Relaxed structures from a DFT study of the etch step (*C)3Si• + CF3I(g) → (*C)3SiI + CF3(g) (the dangling bond taking I from CF3I) on 4H-SiC(0001), with one H on each top Si atom

They can include metastable forms, forms that only their symmetry keeps from distorting, and reference structures, such as a clean host or a free molecule. Many lattices were held, and may come from another functional. Learned potentials proposed many of the starting structures, and made any amorphous part.

A slab (49 C, 3 F, 23 H, 1 I and 48 Si atoms, net moment 1 μB), relaxed in r2SCAN+rVV10 with the first 36 atoms held:
124
Lattice="10.6518 0 0 -5.3259 9.2248 0 0 0 30" pbc="T T F"
H 0 0 6
H 5.326 0 6
H 2.663 1.537 6
H 7.989 1.537 6
H 0 3.075 6
H 5.326 3.075 6
H -2.663 4.612 6
H 2.663 4.612 6
H 0 6.15 6
H 5.326 6.15 6
H -2.663 7.687 6
H 2.663 7.687 6
C 0 0 7.098
C 5.326 0 7.098
C 2.663 1.537 7.098
C 7.989 1.537 7.098
C 0 3.075 7.098
C 5.326 3.075 7.098
C -2.663 4.612 7.098
C 2.663 4.612 7.098
C 0 6.15 7.098
C 5.326 6.15 7.098
C -2.663 7.687 7.098
C 2.663 7.687 7.098
Si 3.551 0 7.729
Si 8.877 0 7.729
Si 0.888 1.537 7.729
Si 6.214 1.537 7.729
Si -1.775 3.075 7.729
Si 3.551 3.075 7.729
Si 0.888 4.612 7.729
Si 6.213 4.612 7.729
Si -1.775 6.15 7.729
Si 3.551 6.15 7.729
Si -4.438 7.687 7.729
Si 0.888 7.687 7.729
C 8.876 0.001 9.615
C 0.887 1.538 9.615
C 6.213 1.537 9.616
C -1.776 3.076 9.617
C 3.552 3.075 9.615
C 0.888 4.612 9.616
C 6.215 4.612 9.617
C -1.776 6.149 9.617
C 3.552 6.15 9.615
C -4.438 7.688 9.616
C 0.887 7.686 9.615
C -1.776 9.224 9.615
Si -0.001 0.001 10.245
Si 2.663 1.537 10.243
Si 7.989 1.538 10.247
Si 0 3.076 10.247
Si 5.327 3.075 10.247
Si -2.663 4.612 10.25
Si 2.664 4.612 10.244
Si 0 6.149 10.247
Si 5.327 6.15 10.247
Si -2.663 7.686 10.247
Si 2.663 7.687 10.243
Si -0.001 9.224 10.244
C -0.001 0.002 12.126
C 2.663 1.537 12.123
C 7.989 1.538 12.131
C -0.001 3.076 12.131
C 5.327 3.075 12.131
C -2.663 4.612 12.138
C 2.665 4.612 12.125
C -0.001 6.149 12.131
C 5.328 6.15 12.131
C -2.663 7.686 12.131
C 2.663 7.687 12.123
C -0.001 9.223 12.125
Si 1.774 0.002 12.761
Si -0.888 1.537 12.766
Si 4.437 1.535 12.76
Si 1.778 3.075 12.76
Si 7.101 3.073 12.77
Si -0.886 4.612 12.771
Si 4.439 4.612 12.766
Si 1.778 6.149 12.76
Si -3.551 6.151 12.771
Si -0.888 7.687 12.766
Si 4.438 7.689 12.761
Si 1.774 9.223 12.759
C 1.773 0.003 14.647
C 4.437 1.533 14.646
C 1.78 3.075 14.646
C 1.78 6.149 14.646
C 4.437 7.691 14.648
C 1.773 9.221 14.646
C -0.888 1.538 14.658
C 7.1 3.072 14.674
C -0.885 4.612 14.675
C 4.439 4.612 14.658
C -3.552 6.152 14.676
C -0.888 7.686 14.657
Si 5.327 0 15.272
Si 2.663 1.537 15.268
Si 7.99 1.523 15.279
Si 0.012 3.067 15.279
Si 5.314 3.068 15.278
Si -2.662 4.611 15.264
Si 2.662 4.612 15.272
Si 0.012 6.157 15.279
Si 5.313 6.156 15.281
Si -2.662 7.701 15.28
Si 2.663 7.687 15.267
Si -5.325 9.224 15.273
H 5.33 0.007 16.761
H 2.664 1.538 16.757
H 7.983 1.48 16.764
H 0.052 3.049 16.764
H 5.279 3.041 16.762
H 2.655 4.612 16.761
H 0.053 6.176 16.764
H 5.278 6.182 16.766
H -2.667 7.745 16.766
H 2.659 7.687 16.756
H -5.322 9.217 16.762
I -2.659 4.614 17.755
F -3.732 7.293 20.495
C -2.9 6.303 20.763
F -1.723 6.76 21.151
F 7.24 5.479 21.662

A slab (49 C, 3 F, 23 H, 1 I and 48 Si atoms, net moment 1 μB), relaxed in r2SCAN+rVV10 with the first 36 atoms held:
124
Lattice="10.6518 0 0 -5.3259 9.2248 0 0 0 30" pbc="T T F"
H 0 0 6
H 5.326 0 6
H 2.663 1.537 6
H 7.989 1.537 6
H 0 3.075 6
H 5.326 3.075 6
H -2.663 4.612 6
H 2.663 4.612 6
H 0 6.15 6
H 5.326 6.15 6
H -2.663 7.687 6
H 2.663 7.687 6
C 0 0 7.098
C 5.326 0 7.098
C 2.663 1.537 7.098
C 7.989 1.537 7.098
C 0 3.075 7.098
C 5.326 3.075 7.098
C -2.663 4.612 7.098
C 2.663 4.612 7.098
C 0 6.15 7.098
C 5.326 6.15 7.098
C -2.663 7.687 7.098
C 2.663 7.687 7.098
Si 3.551 0 7.729
Si 8.877 0 7.729
Si 0.888 1.537 7.729
Si 6.214 1.537 7.729
Si -1.775 3.075 7.729
Si 3.551 3.075 7.729
Si 0.888 4.612 7.729
Si 6.213 4.612 7.729
Si -1.775 6.15 7.729
Si 3.551 6.15 7.729
Si -4.438 7.687 7.729
Si 0.888 7.687 7.729
C 3.55 -0.001 9.615
C 8.877 0.001 9.615
C 0.888 1.539 9.615
C 6.214 1.537 9.616
C -1.775 3.076 9.617
C 3.552 3.075 9.615
C 0.889 4.613 9.616
C 6.215 4.613 9.617
C -1.775 6.149 9.617
C 3.552 6.15 9.615
C -4.438 7.688 9.616
C 0.888 7.686 9.615
Si 0 0.002 10.245
Si 2.664 1.538 10.244
Si 7.989 1.539 10.247
Si 0 3.076 10.247
Si 5.328 3.075 10.247
Si 2.665 4.613 10.245
Si 0 6.149 10.247
Si 5.328 6.15 10.247
Si -2.663 7.687 10.247
Si 2.664 7.688 10.243
Si 0 9.224 10.245
Si -2.662 4.613 10.25
C 0 0.003 12.127
C 2.664 1.538 12.124
C 7.989 1.539 12.132
C 0.001 3.077 12.132
C 5.329 3.075 12.131
C -2.662 4.613 12.139
C 2.666 4.613 12.126
C 0.001 6.149 12.132
C 5.328 6.151 12.132
C -2.663 7.687 12.132
C 2.664 7.688 12.124
C 0 9.223 12.126
Si 1.775 0.003 12.761
Si -0.887 1.539 12.767
Si 4.438 1.535 12.76
Si 1.779 3.076 12.761
Si 7.102 3.075 12.771
Si -0.885 4.613 12.772
Si 4.44 4.613 12.766
Si 1.779 6.15 12.761
Si -3.55 6.152 12.772
Si -0.887 7.687 12.767
Si 4.438 7.69 12.761
Si 1.775 9.223 12.761
C 1.774 0.005 14.648
C 4.438 1.534 14.647
C 1.782 3.076 14.648
C 1.781 6.15 14.648
C 4.438 7.692 14.647
C 1.774 9.222 14.647
C -0.887 1.539 14.659
C 7.102 3.074 14.675
C -0.884 4.613 14.676
C 4.441 4.613 14.658
C -3.55 6.153 14.676
C -0.887 7.687 14.658
Si 0.002 0 15.272
Si 5.328 0 15.273
Si 2.665 1.539 15.269
Si 7.99 1.524 15.281
Si 0.014 3.068 15.282
Si 5.315 3.069 15.278
Si -2.662 4.613 15.266
Si 2.664 4.613 15.274
Si 0.013 6.158 15.281
Si 5.314 6.157 15.281
Si -2.661 7.703 15.282
Si 2.664 7.688 15.268
H 5.33 0.005 16.761
H 2.668 1.54 16.759
H 7.98 1.481 16.767
H 5.285 3.044 16.763
H 0.055 3.051 16.767
H 2.658 4.611 16.764
H 0.054 6.175 16.765
H 5.278 6.185 16.766
H -2.668 7.747 16.767
H 2.663 7.689 16.757
H -5.321 9.218 16.762
I 7.986 4.61 17.755
F 5.144 1.447 19.172
F 3.939 3.261 19.288
C 5.141 2.737 19.466
F 5.569 2.943 20.699

A slab (49 C, 3 F, 23 H, 1 I and 48 Si atoms, net moment 1 μB), relaxed in r2SCAN+rVV10 with the first 36 atoms held:
124
Lattice="10.6518 0 0 -5.3259 9.2248 0 0 0 30" pbc="T T F"
H 0 0 6
H 5.326 0 6
H 2.663 1.537 6
H 7.989 1.537 6
H 0 3.075 6
H 5.326 3.075 6
H -2.663 4.612 6
H 2.663 4.612 6
H 0 6.15 6
H 5.326 6.15 6
H -2.663 7.687 6
H 2.663 7.687 6
C 0 0 7.098
C 5.326 0 7.098
C 2.663 1.537 7.098
C 7.989 1.537 7.098
C 0 3.075 7.098
C 5.326 3.075 7.098
C -2.663 4.612 7.098
C 2.663 4.612 7.098
C 0 6.15 7.098
C 5.326 6.15 7.098
C -2.663 7.687 7.098
C 2.663 7.687 7.098
Si 3.551 0 7.729
Si 8.877 0 7.729
Si 0.888 1.537 7.729
Si 6.214 1.537 7.729
Si -1.775 3.075 7.729
Si 3.551 3.075 7.729
Si 0.888 4.612 7.729
Si 6.213 4.612 7.729
Si -1.775 6.15 7.729
Si 3.551 6.15 7.729
Si -4.438 7.687 7.729
Si 0.888 7.687 7.729
C 3.55 -0.001 9.616
C 8.876 0.001 9.616
C 0.887 1.539 9.616
C 6.214 1.537 9.616
C -1.776 3.076 9.617
C 3.552 3.075 9.616
C 0.888 4.613 9.616
C 6.215 4.613 9.617
C -1.776 6.149 9.617
C 3.552 6.15 9.616
C -4.438 7.688 9.616
C 0.887 7.687 9.616
Si -0.001 0.002 10.245
Si 5.325 -0.001 10.245
Si 2.663 1.538 10.244
Si 7.988 1.539 10.247
Si 0 3.076 10.247
Si 5.327 3.075 10.247
Si -2.663 4.613 10.249
Si 2.665 4.613 10.245
Si 0 6.149 10.247
Si 5.327 6.15 10.247
Si -2.663 7.687 10.247
Si 2.663 7.688 10.244
C -0.001 0.003 12.127
C 2.663 1.538 12.124
C 7.988 1.539 12.132
C 0 3.077 12.132
C 5.328 3.075 12.132
C -2.663 4.613 12.138
C 2.666 4.613 12.127
C 0 6.149 12.132
C 5.327 6.151 12.132
C -2.664 7.687 12.132
C 2.663 7.688 12.124
C -0.001 9.223 12.126
Si 1.774 0.003 12.761
Si -0.888 1.538 12.767
Si 4.438 1.536 12.761
Si 1.778 3.076 12.761
Si 7.101 3.074 12.771
Si -0.886 4.613 12.77
Si 4.439 4.613 12.767
Si -3.551 6.152 12.77
Si 1.778 6.15 12.76
Si -0.887 7.687 12.766
Si 4.438 7.69 12.761
Si 1.774 9.223 12.761
C 1.773 0.004 14.648
C 4.437 1.534 14.648
C 1.78 3.076 14.648
C 1.78 6.15 14.648
C 4.437 7.692 14.648
C 1.773 9.222 14.648
C -0.888 1.539 14.659
C 7.101 3.074 14.676
C -0.885 4.613 14.674
C 4.44 4.613 14.659
C -3.552 6.153 14.674
C -0.888 7.687 14.658
Si 0.001 0 15.272
Si 5.326 0.001 15.272
Si 2.664 1.538 15.268
Si 7.99 1.524 15.281
Si 0.012 3.068 15.28
Si 5.314 3.069 15.281
Si -2.662 4.614 15.263
Si 2.662 4.613 15.272
Si 0.012 6.158 15.279
Si 5.314 6.157 15.28
Si -2.662 7.701 15.279
Si 2.663 7.688 15.268
H 5.33 0.009 16.76
H 2.664 1.539 16.757
H 7.982 1.481 16.766
H 5.28 3.04 16.766
H 0.054 3.054 16.765
H 2.654 4.614 16.761
H 0.052 6.172 16.764
H 5.281 6.186 16.765
H -2.668 7.741 16.764
H 2.663 7.688 16.757
H -5.32 9.218 16.762
I -2.659 4.619 17.753
F 0.171 7.612 19.172
F -1.699 8.737 19.181
C -1.124 7.574 19.442
F -1.337 7.209 20.694

A slab (49 C, 3 F, 23 H, 1 I and 48 Si atoms, net moment 1 μB), relaxed in r2SCAN+rVV10 with the first 36 atoms held:
124
Lattice="10.6518 0 0 -5.3259 9.2248 0 0 0 30" pbc="T T F"
H 0 0 6
H 5.326 0 6
H 2.663 1.537 6
H 7.989 1.537 6
H 0 3.075 6
H 5.326 3.075 6
H -2.663 4.612 6
H 2.663 4.612 6
H 0 6.15 6
H 5.326 6.15 6
H -2.663 7.687 6
H 2.663 7.687 6
C 0 0 7.098
C 5.326 0 7.098
C 2.663 1.537 7.098
C 7.989 1.537 7.098
C 0 3.075 7.098
C 5.326 3.075 7.098
C -2.663 4.612 7.098
C 2.663 4.612 7.098
C 0 6.15 7.098
C 5.326 6.15 7.098
C -2.663 7.687 7.098
C 2.663 7.687 7.098
Si 3.551 0 7.729
Si 8.877 0 7.729
Si 0.888 1.537 7.729
Si 6.214 1.537 7.729
Si -1.775 3.075 7.729
Si 3.551 3.075 7.729
Si 0.888 4.612 7.729
Si 6.213 4.612 7.729
Si -1.775 6.15 7.729
Si 3.551 6.15 7.729
Si -4.438 7.687 7.729
Si 0.888 7.687 7.729
C 8.876 0.001 9.615
C 0.887 1.538 9.615
C 6.213 1.537 9.616
C -1.776 3.076 9.617
C 3.552 3.075 9.615
C 0.888 4.612 9.616
C 6.215 4.612 9.617
C -1.776 6.149 9.617
C 3.552 6.15 9.615
C -4.438 7.687 9.616
C 0.887 7.686 9.615
C -1.776 9.224 9.615
Si -0.001 0.001 10.245
Si 2.663 1.537 10.243
Si 7.989 1.538 10.247
Si -0.001 3.075 10.247
Si 5.327 3.075 10.247
Si -2.663 4.612 10.25
Si 2.664 4.612 10.245
Si -0.001 6.149 10.247
Si 5.327 6.15 10.247
Si -2.663 7.686 10.247
Si 2.663 7.687 10.243
Si -0.001 9.224 10.245
C -0.001 0.002 12.126
C 2.663 1.537 12.124
C 7.988 1.538 12.131
C -0.001 3.076 12.131
C 5.327 3.075 12.131
C -2.663 4.612 12.138
C 2.665 4.612 12.126
C -0.001 6.149 12.131
C 5.327 6.15 12.132
C -2.664 7.686 12.131
C 2.663 7.687 12.124
C -0.001 9.223 12.126
Si 1.774 0.001 12.761
Si -0.888 1.537 12.766
Si 4.437 1.535 12.76
Si 1.778 3.075 12.76
Si 7.1 3.073 12.771
Si -0.886 4.612 12.771
Si 4.438 4.612 12.766
Si 1.778 6.149 12.76
Si -3.551 6.151 12.771
Si -0.888 7.687 12.766
Si 4.438 7.689 12.761
Si 1.774 9.223 12.76
C 1.773 0.003 14.647
C 4.436 1.533 14.647
C 1.779 3.075 14.647
C 1.779 6.149 14.647
C 4.437 7.691 14.648
C 1.773 9.221 14.648
C -0.888 1.538 14.658
C 7.1 3.072 14.675
C -0.885 4.612 14.675
C 4.439 4.612 14.658
C -3.552 6.152 14.676
C -0.888 7.686 14.658
Si 5.326 0 15.273
Si 2.663 1.537 15.268
Si 7.99 1.523 15.28
Si 0.012 3.067 15.28
Si 5.313 3.068 15.279
Si -2.663 4.612 15.262
Si 2.662 4.612 15.272
Si 0.012 6.157 15.28
Si 5.313 6.156 15.282
Si -2.662 7.701 15.28
Si 2.663 7.687 15.268
Si -5.326 9.223 15.273
H 5.328 0.004 16.762
H 2.663 1.538 16.757
H 7.984 1.481 16.765
H 0.051 3.05 16.765
H 5.277 3.04 16.763
H 2.654 4.612 16.761
H 0.051 6.176 16.765
H 5.278 6.182 16.767
H -2.667 7.747 16.765
H 2.66 7.687 16.757
H -5.321 9.217 16.762
I -2.662 4.617 17.755
F 6.635 6.846 20.757
C -2.998 6.012 20.863
F -1.88 6.657 21.147
F 7.406 5.068 21.755

A slab (48 C, 23 H, 1 I and 48 Si atoms), relaxed in r2SCAN+rVV10 with the first 36 atoms held:
120
Lattice="10.6518 0 0 -5.3259 9.2248 0 0 0 30" pbc="T T F"
H 0 0 6
H 5.326 0 6
H 2.663 1.537 6
H 7.989 1.537 6
H 0 3.075 6
H 5.326 3.075 6
H -2.663 4.612 6
H 2.663 4.612 6
H 0 6.15 6
H 5.326 6.15 6
H -2.663 7.687 6
H 2.663 7.687 6
C 0 0 7.098
C 5.326 0 7.098
C 2.663 1.537 7.098
C 7.989 1.537 7.098
C 0 3.075 7.098
C 5.326 3.075 7.098
C -2.663 4.612 7.098
C 2.663 4.612 7.098
C 0 6.15 7.098
C 5.326 6.15 7.098
C -2.663 7.687 7.098
C 2.663 7.687 7.098
Si 3.551 0 7.729
Si 8.877 0 7.729
Si 0.888 1.537 7.729
Si 6.214 1.537 7.729
Si -1.775 3.075 7.729
Si 3.551 3.075 7.729
Si 0.888 4.612 7.729
Si 6.213 4.612 7.729
Si -1.775 6.15 7.729
Si 3.551 6.15 7.729
Si -4.438 7.687 7.729
Si 0.888 7.687 7.729
C 3.55 -0.001 9.615
C 8.877 0.001 9.615
C 0.887 1.539 9.615
C 6.214 1.537 9.616
C -1.776 3.076 9.617
C 3.552 3.075 9.615
C 0.888 4.613 9.617
C 6.215 4.613 9.617
C -1.775 6.149 9.617
C 3.552 6.15 9.616
C -4.438 7.688 9.616
C 0.887 7.686 9.615
Si 0 0.002 10.245
Si 2.663 1.538 10.243
Si 7.989 1.538 10.246
Si 0 3.076 10.247
Si 5.327 3.075 10.246
Si -2.663 4.613 10.249
Si 2.665 4.613 10.245
Si 0 6.149 10.247
Si 5.327 6.15 10.247
Si -2.663 7.687 10.246
Si 2.663 7.687 10.244
Si -0.001 9.223 10.244
C -0.001 0.003 12.126
C 2.663 1.538 12.124
C 7.988 1.539 12.132
C 0 3.077 12.132
C 5.328 3.075 12.131
C -2.663 4.613 12.138
C 2.666 4.613 12.126
C 0 6.149 12.132
C 5.327 6.151 12.132
C -2.663 7.687 12.131
C 2.663 7.687 12.124
C -0.001 9.223 12.126
Si 1.774 0.003 12.76
Si -0.887 1.539 12.766
Si 4.438 1.535 12.76
Si 1.779 3.076 12.76
Si 7.101 3.074 12.77
Si -0.886 4.613 12.771
Si 4.439 4.613 12.766
Si 1.778 6.15 12.761
Si -3.551 6.152 12.771
Si -0.888 7.687 12.766
Si 4.438 7.69 12.76
Si 1.774 9.223 12.76
C 1.773 0.005 14.647
C 4.437 1.533 14.647
C 1.78 3.077 14.647
C 1.78 6.15 14.648
C 4.437 7.692 14.647
C 1.773 9.222 14.646
C -0.888 1.54 14.658
C 7.1 3.073 14.675
C -0.885 4.613 14.675
C 4.44 4.613 14.659
C -3.552 6.153 14.675
C -0.888 7.687 14.659
Si 0.001 0.001 15.271
Si 5.327 0.001 15.271
Si 2.664 1.539 15.267
Si 7.99 1.524 15.279
Si 0.012 3.068 15.28
Si 5.313 3.069 15.279
Si -2.663 4.613 15.266
Si 2.663 4.613 15.271
Si 0.012 6.157 15.28
Si 5.314 6.158 15.28
Si -2.663 7.702 15.28
Si 2.663 7.689 15.267
H 5.332 0.008 16.76
H 2.664 1.539 16.756
H 7.983 1.479 16.764
H 5.277 3.039 16.764
H 0.055 3.053 16.764
H 2.655 4.612 16.76
H 0.054 6.173 16.765
H 5.279 6.187 16.765
H -2.671 7.747 16.764
H 2.663 7.69 16.756
H -5.321 9.218 16.76
I -2.664 4.614 17.751
